Calculated properties

With a mean-field microkinetic model on optB88-vdW//rev-vdW-DF2 (worse than guessing on published processes), we obtain for thermal ALD of Ru on Ru(0001) using Ru3(CO)12 and CH3CH2OH (doses: 10 Pa for 2 s then 100 Pa for 10 s, with 5 s purges) (remark: this model missed its lab check; the model has no sink for the precursor's carbon, so any that stays limits growth; unlimited, CVD-like growth from an endless supply of gas, with solid C favoured) a net Ru GPC at 300 °C of 3200 atoms/nm² and a net Ru GPC at 400 °C of 25000 atoms/nm².